Computed values

zinc-blende GaP [F-43m, #216], Zn-Cd pair (Zn(Ga)–Cd(Ga)), charge -1, spin 1/2, about Cs symmetry, nucleus: P with 4 Ga at 2.36 to 2.37 Å, 7.55 Å from the atom with the most spin by DD-PBE0 on HSE06 geometries (remark: the isotropic part lacks core polarization) => A_iso(³¹P) 10.5 MHz, dipolar ³¹P hyperfine coupling T (A∥ = A_iso + 2T) 11.3 MHz